First-principles data

We ran PBEsol on As_N (site 2 of 4) in Hf5N6Zr (P2/m, #10) (1-in-12 replacement) and found that its DOS within ~0.4 eV of EF is 0.296 states/eV per atom. When ordered Ge0.25Si0.75O2 (C2/m, #12) is calculated with HSE06@PBE, the calculated largest spacing between adjacent energy levels near the Fermi level is 5.918 eV and the calculated HOMO-LUMO gap is 5.918 eV. We ran PET-OMAD-S+D3(BJ) (machine-learned potential) on the (110) surface of aluminum nitride (AlN) (F-43m, #216) (7.8 Å thin film) and found that its γ_surf is 2.85 J/m^2. We ran optB88-vdW on ordered Ta0.5Nb0.5Al3 (Cmmm, #65) (-0.75% (010) epitaxial strain, {001} in tetragonal indexing) and found that its DOS within ~0.4 eV of EF is 0.155 states/eV per atom. When the TiW(100) surface (Cmmm, #65) (9.4 Å thin film) is calculated with MACE-MPA-0 (machine-learned potential), the γ_surf is 2.46 J/m^2. When a neutral Sn vacancy (3-fold site) in Sn4As3 (R-3m) (28-atom cell) is calculated with PBEsol, the DOS within ~0.4 eV of EF is 0.381 states/eV per atom. We ran AM05 on a neutral Sc vacancy in Sc2YGaN4 (Pmmm) (32-atom cell) (remark: doubtful: the moment doesn't fit the electron count, so bands are partly filled on this k-mesh) and found that its total spin magnetic moment of the cell is 0.869 Bohr magnetons and its largest local spin magnetic moment μ_spin is 0.091 Bohr magnetons. We ran LDA on the AsGaNi2(100) surface (Pmn2_1, #31) (5.2 Å thin film) and found that its calculated bandgap energy is 0.00 eV.